First-principles data

Q: What does HSE06 ΔSCF on r2SCAN+rVV10 geometries give for a surface Hf atom (bonded to 6 O; 1.7 Å below the adsorbate-free surface's top heavy atom; one of 3 alike) beside reacted SiH2 (turned into H3OSi (with OH from the slab, on O)) on amorphous HfO2 with 6.7 OH per nm² (coverage 0.84 per nm²) (remark: its lab check passed, but had no case like this; one small patch, and a learned potential made the glass; other products may be lower; less sure, as electrons probably drifted into a level that the hole pulls down; less sure for a transition metal in a compound)?
A: The core-level Hf 4f7/2 binding-energy shift (relative to the substrate's own line) is -0.67 eV.